Crystal  Functional  Result
GaN (11-20) (P6_3mc)/MnTiO3 (01-12) (R-3) heterointerface  r2SCAN+rVV10 with HSE06 band edges  valence band discontinuity ΔE_v (positive if higher in GaN) -0.170 eV; conduction band discontinuity ΔE_c (positive if higher in GaN) -0.326 eV
MgCN2 (01-12) (R-3m)/GaTe (20-1) (C2/m) heterointerface  r2SCAN+rVV10 with HSE06 band edges  valence band discontinuity ΔE_v (positive if higher in MgCN2) -1.06 eV; conduction band discontinuity ΔE_c (positive if higher in MgCN2) 2.32 eV